amorphous In-Ga-Zn oxide (In:Ga:Zn = 1:1:2), O atom (neighbours Ga at 1.83 Å (which has 4 O), Zn at 1.89 Å (3 O), In at 2.11 Å (5 O); 3.67 Å from the defect) at an O vacancy (charge +2; the missing O was bonded to 1 In and 2 Zn; nearest metals Zn at 2.0 Å, Zn at 2.4 Å, In at 2.7 Å, Ga at 3.1 Å and Ga at 3.5 Å)
functional: r²SCAN with half a core hole
remark: such values missed their lab check; a learned potential made the glass
change in oxygen K-edge X-ray absorption onset energy from that of the same atom without the defect: -0.04 eV
O K-edge XAS centroid shift vs. the same atom in the defect-free structure: 0.66 eV

InGaZnO4 quenched into the amorphous state at 270 K ps⁻¹, O atom (neighbours Zn at 1.93 Å (which has 3 O), Zn at 2.02 Å (4 O), In at 2.10 Å (5 O), In at 2.25 Å (6 O); 2.25 Å from the defect) at an O vacancy (charge +2; the missing O was bonded to 1 In and 3 Zn; nearest metals Zn at 1.9 Å, Zn at 2.1 Å, In at 2.6 Å, Zn at 2.9 Å and Ga at 3.3 Å)
functional: r²SCAN with a full core hole
remark: such values missed their lab check; a learned potential made the glass; includes a lasting rearrangement of the glass
change in oxygen K-edge X-ray absorption onset energy from that of the same atom without the defect: 0.40 eV
O K-edge XAS centroid shift vs. the same atom in the defect-free structure: 0.36 eV

a-InZnO (In:Zn = 1:5), O atom (neighbours Zn at 1.92 Å (which has 4 O), Zn at 1.95 Å (3 O), Zn at 2.04 Å (4 O), Zn at 2.08 Å (4 O); 3.32 Å from the defect) at an O vacancy (charge 0; the missing O was bonded to 1 In and 3 Zn; nearest metals Zn at 1.7 Å, In at 1.8 Å, Zn at 2.1 Å, Zn at 2.2 Å and Zn at 3.2 Å)
functional: r²SCAN with a full core hole
remark: such values missed their lab check; a learned potential made the glass; includes a lasting rearrangement of the glass
change in oxygen K-edge X-ray absorption onset energy from that of the same atom without the defect: -0.39 eV
O K-edge XAS centroid shift vs. the same atom in the defect-free structure: 0.17 eV

amorphous indium gallium zinc oxide with an atomic ratio of In:Ga:Zn = 3:2:1, O atom (of a hydroxyl; neighbours Ga at 1.95 Å (which has 4 O), In at 2.20 Å (5 O), In at 2.35 Å (6 O); H at 0.990 Å; 0.99 Å from the defect) at interstitial H (charge +1; as a hydroxyl; nearest metals Ga at 2.4 Å, In at 2.5 Å, In at 2.8 Å, In at 2.9 Å and In at 3.0 Å)
functional: LAK with a full core hole on r²SCAN geometries
remark: such values missed their lab check; a learned potential made the glass
change in oxygen K-edge X-ray absorption onset energy from that of the same atom without the defect: 2.11 eV
O K-edge XAS centroid shift vs. the same atom in the defect-free structure: 1.06 eV

a-InGaO (In:Ga = 3:1), O atom (neighbours In at 2.14 Å (which has 4 O), In at 2.21 Å (6 O), In at 2.27 Å (5 O), In at 2.27 Å (6 O); 2.16 Å from the defect) at an O vacancy (charge +2; the missing O was bonded to 3 In and 1 Ga; nearest metals In at 2.1 Å, In at 2.2 Å, In at 2.6 Å, Ga at 2.6 Å and In at 3.6 Å)
functional: r²SCAN with half a core hole
remark: such values missed their lab check; a learned potential made the glass
change in oxygen K-edge X-ray absorption onset energy from that of the same atom without the defect: -0.22 eV
O K-edge XAS centroid shift vs. the same atom in the defect-free structure: -0.49 eV

amorphous Ga-Zn oxide (Ga:Zn = 1:5), O atom (neighbours Zn at 1.82 Å (which has 3 O), Zn at 2.00 Å (4 O), Zn at 2.06 Å (4 O), Zn at 2.16 Å (4 O); 2.46 Å from the defect) at an O vacancy (charge +2; the missing O was bonded to 4 Zn; nearest metals Zn at 2.1 Å, Zn at 2.3 Å, Zn at 2.3 Å, Zn at 2.4 Å and Zn at 2.9 Å)
functional: r²SCAN with half a core hole
remark: such values missed their lab check; a learned potential made the glass
change in oxygen K-edge X-ray absorption onset energy from that of the same atom without the defect: -0.57 eV
O K-edge XAS centroid shift vs. the same atom in the defect-free structure: -0.15 eV